First-principles data

| Compound | Case | Method | Remark | Result |
|---|---|---|---|---|
| InGaZnO4 in a low-density amorphous state at 4.75 g/cm³ | O atom (neighbours Zn at 1.86 Å (which has 4 O), Zn at 1.91 Å (4 O), In at 2.05 Å (3 O); 5.09 Å from the defect) at an O vacancy holding one H (charge 0; as H on metal; the missing O was bonded to 1 Ga and 2 Zn; nearest metals Ga at 1.7 Å, Zn at 2.8 Å, Zn at 2.8 Å, In at 3.0 Å and In at 3.6 Å) | r²SCAN | a learned potential made the glass; this form is never the stable one in HSE06 | net s spin on the atom (in its PAW sphere) 0.007 electrons; net p spin on the atom (in its PAW sphere) 0.055 electrons |
| In-Ga-Zn oxide (amorphous, 1:4:1 metal atomic ratio) | O atom (neighbours Ga at 1.85 Å (which has 4 O), Ga at 1.90 Å (3 O), In at 2.14 Å (6 O); 2.48 Å from the defect) at an O vacancy with one H 2.3 Å away (charge 0; as H on metal; the missing O was bonded to 1 In and 2 Ga; the metals nearest to the vacant site are Ga at 1.7 Å, Ga at 2.0 Å, In at 2.2 Å, Zn at 3.1 Å and Ga at 3.2 Å) | HSE06 on r2SCAN geometries | a learned potential made the glass; this form is never the stable one in HSE06 | net s spin on the atom (in its PAW sphere) 0.004 electrons; net p spin on the atom (in its PAW sphere) 0.039 electrons |
| In-Ga-Zn oxide (amorphous, 1:2:1 metal atomic ratio) | In atom (neighbours O at 2.09, 2.10, 2.11, 2.20 and 2.26 Å; nearest metal In at 3.24 Å; 5.76 Å from the defect) at an O vacancy holding one H (charge 0; as H on metal; the missing O was bonded to 2 Ga and 1 Zn; nearest metals Ga at 1.7 Å, Ga at 1.9 Å, Zn at 2.6 Å, Ga at 3.0 Å and Ga at 3.2 Å) | r²SCAN | a learned potential made the glass; it may ionize in a larger cell; this form is never the stable one in HSE06 | net s spin on the atom (in its PAW sphere) 0.007 electrons; net p spin on the atom (in its PAW sphere) 0.002 electrons; net d spin on the atom (in its PAW sphere) 0.001 electrons |
| a-InGaO (In:Ga = 1:5) | Ga atom (neighbours O at 1.81, 1.87, 1.88 and 1.89 Å; nearest metal Ga at 2.95 Å; 4.23 Å from the defect) at an O vacancy holding one H (charge 0; as H on metal; the missing O was bonded to 3 Ga; nearest metals Ga at 1.8 Å, Ga at 2.1 Å, Ga at 2.1 Å, In at 3.2 Å and Ga at 3.4 Å) | HSE06 on r2SCAN geometries | a learned potential made the glass; it may ionize in a larger cell; this form is never the stable one in HSE06 | net s spin on the atom (in its PAW sphere) 0.004 electrons; net p spin on the atom (in its PAW sphere) 0.003 electrons; net d spin on the atom (in its PAW sphere) 0.000 electrons |